First-principles data

Task: estimate the r2SCAN meta-GGA result for Zr8C3N4 [C2/m].
Answer: unscreened free-electron (Drude) plasma energy 3.65 eV, minimum Drude plasma frequency over polarization directions 3.43 eV, lowest bulk plasmon energy 17.30 eV, Q_LSP (−ε′/ε″) at 633 nm 0.15, solar energy absorption of an opaque layer 45 % and visible transmittance T_vis at a film thickness of 10 nm 35 %

Q: What does r2SCAN meta-GGA give for LiMg2Tl [Fm-3m]?
A: The unscreened free-electron (Drude) plasma energy is 4.07 eV, the lowest bulk plasmon energy is 10.85 eV, the solar energy absorption of an opaque layer is 34 %, the visible transmittance T_vis at a film thickness of 10 nm is 6 % and the mean ε2 over 800–2500 nm (interband only, no Drude term) is 25.

Q: What does r2SCAN meta-GGA give for Sc8CSe3S3 [R-3m]?
A: The unscreened free-electron (Drude) plasma energy is 2.57 eV, the minimum Drude plasma frequency over polarization directions is 1.91 eV, the lowest bulk plasmon energy is 18.10 eV, the Q_LSP (−ε′/ε″) at 633 nm is 0.30, the solar energy absorption of an opaque layer is 51 % and the visible transmittance T_vis at a film thickness of 10 nm is 55 %.

Task: estimate the r2SCAN meta-GGA result for NbY2C2 [C2/c].
Answer: unscreened free-electron (Drude) plasma energy 2.44 eV, minimum Drude plasma frequency over polarization directions 2.20 eV, lowest bulk plasmon energy 15.30 eV, solar energy absorption of an opaque layer 56 %, visible transmittance T_vis at a film thickness of 10 nm 46 % and hyperbolic spectral bandwidth Δ(ħω) 0.00 eV

Q: What does r2SCAN meta-GGA give for InRh4Sr2As3 [P-4m2]?
A: The unscreened free-electron (Drude) plasma energy is 3.40 eV, the minimum Drude plasma frequency over polarization directions is 2.98 eV, the lowest bulk plasmon energy is 13.72 eV, the Q_LSP (−ε′/ε″) at 633 nm is 0.29, the solar energy absorption of an opaque layer is 43 % and the visible transmittance T_vis at a film thickness of 10 nm is 34 %.

Q: What does r2SCAN meta-GGA give for TaTiB4 [Immm]?
A: The unscreened free-electron (Drude) plasma energy is 7.04 eV, the minimum Drude plasma frequency over polarization directions is 6.93 eV, the lowest bulk plasmon energy is 23.49 eV, the Q_LSP (−ε′/ε″) at 633 nm is 0.38, the solar energy absorption of an opaque layer is 36 % and the visible transmittance T_vis at a film thickness of 10 nm is 30 %.

Q: What does r2SCAN meta-GGA give for BaCoZnGa2 [P4/mmm]?
A: The unscreened free-electron (Drude) plasma energy is 2.47 eV, the minimum Drude plasma frequency over polarization directions is 2.29 eV, the lowest bulk plasmon energy is 12.25 eV, the solar energy absorption of an opaque layer is 51 %, the visible transmittance T_vis at a film thickness of 10 nm is 19 % and the hyperbolic spectral bandwidth Δ(ħω) is 0.00 eV.

Task: estimate the r2SCAN meta-GGA result for SnZn2Pd4Mg [P4/mmm].
Answer: unscreened free-electron (Drude) plasma energy 6.95 eV, minimum Drude plasma frequency over polarization directions 6.25 eV, lowest bulk plasmon energy 12.20 eV, Q_LSP (−ε′/ε″) at 633 nm 1.6, solar energy absorption of an opaque layer 27 % and visible transmittance T_vis at a film thickness of 10 nm 54 %

Q: What does r2SCAN meta-GGA give for Au5Mg3 [P4/mmm]?
A: The unscreened free-electron (Drude) plasma energy is 7.32 eV, the Q_LSP (−ε′/ε″) at 633 nm is 2.0, the solar energy absorption of an opaque layer is 20 %, the visible transmittance T_vis at a film thickness of 10 nm is 37 %, the hyperbolic spectral bandwidth Δ(ħω) is 0.00 eV and the mean ε2 over 800–2500 nm (interband only, no Drude term) is 38.

Q: What does r2SCAN meta-GGA give for AuNiBa2 [Amm2]?
A: The unscreened free-electron (Drude) plasma energy is 3.29 eV, the minimum Drude plasma frequency over polarization directions is 2.41 eV, the lowest bulk plasmon energy is 4.49 eV, the extent of the optically clear region above the plasmon energy is 0.00 eV, the Q_LSP (−ε′/ε″) at 633 nm is 0.02 and the solar energy absorption of an opaque layer is 47 %.

Task: estimate the r2SCAN meta-GGA result for C15 Pd2Ca.
Answer: unscreened free-electron (Drude) plasma energy 3.81 eV, lowest bulk plasmon energy 8.83 eV, Q_LSP (−ε′/ε″) at 633 nm 0.62, solar energy absorption of an opaque layer 40 %, visible transmittance T_vis at a film thickness of 10 nm 32 % and mean ε2 over 800–2500 nm (interband only, no Drude term) 36

Task: estimate the r2SCAN meta-GGA result for Ti2Pd3Cu4 [C2/m].
Answer: unscreened free-electron (Drude) plasma energy 3.49 eV, minimum Drude plasma frequency over polarization directions 3.00 eV, lowest bulk plasmon energy 11.22 eV, solar energy absorption of an opaque layer 43 %, visible transmittance T_vis at a film thickness of 10 nm 16 % and hyperbolic spectral bandwidth Δ(ħω) 0.00 eV

Task: estimate the r2SCAN meta-GGA result for Cu4RbS3 [P4/mmm].
Answer: unscreened free-electron (Drude) plasma energy 2.13 eV, minimum Drude plasma frequency over polarization directions 0.96 eV, lowest bulk plasmon energy 0.97 eV, extent of the optically clear region above the plasmon energy 0.25 eV, solar energy absorption of an opaque layer 77 % and visible transmittance T_vis at a film thickness of 10 nm 75 %

Q: What does r2SCAN meta-GGA give for Sn2FeLa6 [Fm-3m]?
A: The unscreened free-electron (Drude) plasma energy is 2.95 eV, the lowest bulk plasmon energy is 9.62 eV, the solar energy absorption of an opaque layer is 45 %, the visible transmittance T_vis at a film thickness of 10 nm is 22 % and the mean ε2 over 800–2500 nm (interband only, no Drude term) is 34.

Task: estimate the r2SCAN meta-GGA result for CuCoY2 [Amm2].
Answer: unscreened free-electron (Drude) plasma energy 3.56 eV, minimum Drude plasma frequency over polarization directions 2.76 eV, lowest bulk plasmon energy 6.36 eV, Q_LSP (−ε′/ε″) at 633 nm 0.13, solar energy absorption of an opaque layer 41 % and visible transmittance T_vis at a film thickness of 10 nm 26 %

Q: What does r2SCAN meta-GGA give for Ir4RhLa2B4 [Fmmm]?
A: The unscreened free-electron (Drude) plasma energy is 2.74 eV, the minimum Drude plasma frequency over polarization directions is 1.95 eV, the solar energy absorption of an opaque layer is 49 %, the visible transmittance T_vis at a film thickness of 10 nm is 25 %, the hyperbolic spectral bandwidth Δ(ħω) is 0.00 eV and the mean ε2 over 800–2500 nm (interband only, no Drude term) is 23.